Calculated properties

Compound  Space group  Functional  Lowest zone-center optical phonon frequency (negative if imaginary) [cm-1]
TaMoN2  P-3m1  DFT-PBEsol  171.1